First-principles data

Calculations on MgCoTeO₆ in P-31c, trigonal with r²SCAN+U yield an electron density-of-states effective mass of 7.0 m₀, an effective density of states at the conduction band edge at 300 K of 4.6e+20 cm⁻³, an energy separation to the next conduction band of the same spin of 0.00 eV, an effective mass of a hole (m*_h) of 8.5 m₀, a hole density-of-states effective mass of 13 m₀ and a VB effective density of states at 300 K of 1.2e+21 cm⁻³.
With r2SCAN, we obtain for SrMg₆Zn₂ in P4/mmm, tetragonal a lightness (L*) of 91, a CIELAB a* of 0.00, a color parameter b* of -3 and a C*_ab of 3.
With r2SCAN, we obtain for V₂CrCo₃Ga₂ in Pn-3m, cubic a lightness (L*) of 83, a CIELAB a* of -4, a color parameter b* of -3 and a C*_ab of 4.
Calculations on WRuAl in Cmcm, orthorhombic with r2SCAN yield a mean net atomic charge of W from Bader analysis of -0.08 e, a mean net atomic charge of Ru from Bader analysis of -1.86 e and a mean net atomic charge of Al from Bader analysis of 1.94 e.
Calculations on ordered CsBr₀.₂₅Cl₀.₇₅ in Pm-3m, cubic with r²SCAN+rVV10 yield an energy separation ΔE to the next valence band of 0.00 eV.
Calculations on Ta₆Mo in R-3m, rhombohedral with r2SCAN yield an orbital-resolved DOS at E_F for Ta 5d (eV⁻¹ per Ta atom) of 0.96 and an orbital-resolved DOS at E_F for Mo 4d (eV⁻¹ per Mo atom) of 0.75.
With r²SCAN+rVV10, we obtain for AlSiS₃ in P-31m, trigonal a Si–S nearest-neighbor distance of 2.14 Å and an Al–S nearest-neighbor distance of 2.46 Å.
With r2SCAN, we obtain for Pd₇InSi₂ in I4/mmm, tetragonal a V_zz at the In nucleus of 0.37 ×10²¹ V/m², an EFG asymmetry parameter η at the In site of 0.00, an absolute value of the nuclear quadrupole coupling constant of indium of 6.90 MHz, a highest In NQR frequency of 1.15 MHz and a V_zz at the Si nucleus of 0.03 ×10²¹ V/m².